LDA+U run on CoPtO2 delafossite finished: density of electronic states g(E) within roughly 0.4 eV on either side of the Fermi level = 0.144 states/eV per atom
r²SCAN+SOC run on AgCsF3 (I4/mcm, no. 140), neutral V_Cs defect, cell size N_atoms = 30 finished: density of electronic states g(E) within roughly 0.4 eV on either side of the Fermi level = 0.223 states/eV per atom
DFT-r2SCAN run on GaAlNb6 (Pm-3, no. 200) finished: density of electronic states g(E) within roughly 0.4 eV on either side of the Fermi level = 1.176 states/eV per atom
DFT-PBE run on CrV4Ta (F-43m, no. 216), Mo_Ta defect, 1-in-4 replacement finished: density of electronic states g(E) within roughly 0.4 eV on either side of the Fermi level = 0.750 states/eV per atom
r²SCAN+D3(BJ) run on MoNbSe4 (P-6m2, no. 187) (remark: doubtful) finished: density of electronic states g(E) within roughly 0.4 eV on either side of the Fermi level = 0.371 states/eV per atom
DFT-PBE run on GeSi3C3Sn (P3m1, no. 156) finished: density of electronic states g(E) within roughly 0.4 eV on either side of the Fermi level = 0.116 states/eV per atom
DFT-PBE run on Si7C (C2/m), neutral Si vacancy (site 5 of 7), 32-atom cell finished: density of electronic states g(E) within roughly 0.4 eV on either side of the Fermi level = 0.162 states/eV per atom
DFT-PBEsol run on W3TaSi8 (Cmmm, no. 65) finished: density of electronic states g(E) within roughly 0.4 eV on either side of the Fermi level = 0.234 states/eV per atom
DFT-PBEsol run on marcasite FeTe2 (Pnnm) finished: density of electronic states g(E) within roughly 0.4 eV on either side of the Fermi level = 0.344 states/eV per atom
DFT-PBEsol run on ZrCo2 (Fd-3m), Ni substituting for Co, 1 in 16 finished: density of electronic states g(E) within roughly 0.4 eV on either side of the Fermi level = 1.212 states/eV per atom, spin polarization near EF = -7.04 %, maximum atom-resolved spin moment = 0.176 μ_B
DFT-r2SCAN run on ScNi2 (Fd-3m) finished: density of electronic states g(E) within roughly 0.4 eV on either side of the Fermi level = 0.759 states/eV per atom
TPSS run on Y4InCu3 (Im-3m) finished: density of electronic states g(E) within roughly 0.4 eV on either side of the Fermi level = 0.884 states/eV per atom
DFT-PBEsol run on CuPtAsS2 (Cmc21, no. 36), Sb_Pt defect, 1-in-6 replacement finished: density of electronic states g(E) within roughly 0.4 eV on either side of the Fermi level = 0.231 states/eV per atom
DFT-PBE run on NiFeB2 (I-4m2, no. 119), Cu_Ni defect, 25% Cu-doped finished: density of electronic states g(E) within roughly 0.4 eV on either side of the Fermi level = 0.529 states/eV per atom, spin polarization near EF = -26.50 %, total spin magnetic moment of the cell = 2.361 μ_B, maximum atom-resolved spin moment = 0.737 μ_B
r²SCAN+D3(BJ) run on Zr2Ti3N5 (R-3m) finished: density of electronic states g(E) within roughly 0.4 eV on either side of the Fermi level = 0.375 states/eV per atom
DFT (LDA) run on Co2Pd (P-3m1), Fe substituting for Co, 1 in 18 finished: density of electronic states g(E) within roughly 0.4 eV on either side of the Fermi level = 1.083 states/eV per atom, spin polarization near EF = -41.45 %, total spin magnetic moment of the cell = 32.75 μ_B, maximum atom-resolved spin moment = 2.540 μ_B
DFT-PBEsol run on AlGaNP (Pmm2, no. 25), O_P defect, 25% O-doped finished: density of electronic states g(E) within roughly 0.4 eV on either side of the Fermi level = 0.120 states/eV per atom
DFT (LDA) run on Sn4Ni4AuAg (Pm, no. 6) finished: density of electronic states g(E) within roughly 0.4 eV on either side of the Fermi level = 0.362 states/eV per atom
optB88-vdW run on MoTiSe4 (P-6m2, no. 187), neutral V_Se defect (next to 3 Ti), cell size N_atoms = 24 finished: density of electronic states g(E) within roughly 0.4 eV on either side of the Fermi level = 0.304 states/eV per atom
DFT-PBE run on PdPtSi (F-43m, no. 216), As_Si defect, 1-in-8 replacement finished: density of electronic states g(E) within roughly 0.4 eV on either side of the Fermi level = 0.471 states/eV per atom
DFT-PBEsol run on white tin (Sn) finished: density of electronic states g(E) within roughly 0.4 eV on either side of the Fermi level = 0.477 states/eV per atom
DFT-PBE run on Se (Pm-3m, no. 221) finished: density of electronic states g(E) within roughly 0.4 eV on either side of the Fermi level = 0.500 states/eV per atom
DFT-r2SCAN run on La6In2CO (P4/mmm) finished: density of electronic states g(E) within roughly 0.4 eV on either side of the Fermi level = 0.552 states/eV per atom
DFT-PBE run on MoW3S4Te4 (Pm, no. 6), neutral V_W defect (next to 2 Mo, 1 S and 5 Te), cell size N_atoms = 24 (remark: doubtful) finished: density of electronic states g(E) within roughly 0.4 eV on either side of the Fermi level = 0.385 states/eV per atom
revPBE run on V3TiO8 (Cmmm, no. 65), neutral Ti_V defect (site 1 of 2), cell size N_atoms = 24 finished: density of electronic states g(E) within roughly 0.4 eV on either side of the Fermi level = 0.374 states/eV per atom, spin polarization near EF = 90.48 %, total spin magnetic moment of the cell = 5 μ_B, maximum atom-resolved spin moment = 1.044 μ_B
DFT-PBEsol run on In2SbAs (I-42d, no. 122) finished: density of electronic states g(E) within roughly 0.4 eV on either side of the Fermi level = 0.419 states/eV per atom
DFT-PBE run on C54 TiSi2 (Fddd, no. 70) finished: density of electronic states g(E) within roughly 0.4 eV on either side of the Fermi level = 0.361 states/eV per atom
DFT-PBEsol run on PdPtFe2 (Cmmm, no. 65), Au_Pd defect, 25% Au-doped finished: density of electronic states g(E) within roughly 0.4 eV on either side of the Fermi level = 0.757 states/eV per atom, spin polarization near EF = -49.09 %, total spin magnetic moment of the cell = 25.74 μ_B, maximum atom-resolved spin moment = 2.868 μ_B
DFT-PBE run on PtSrSi (P213, no. 198), Ca_Sr defect, 12.5% Ca-doped finished: density of electronic states g(E) within roughly 0.4 eV on either side of the Fermi level = 0.270 states/eV per atom
DFT (LDA) run on SnHgTi2 (Pmmm, no. 47), Bi_Sn defect, 25% Bi-doped finished: density of electronic states g(E) within roughly 0.4 eV on either side of the Fermi level = 0.791 states/eV per atom
DFT-PBEsol run on AlTa6SiC4 (P-6m2, no. 187), neutral Al_i defect, cell size N_atoms = 48 finished: density of electronic states g(E) within roughly 0.4 eV on either side of the Fermi level = 0.383 states/eV per atom
DFT-r2SCAN run on BC8 Ge finished: density of electronic states g(E) within roughly 0.4 eV on either side of the Fermi level = 0.197 states/eV per atom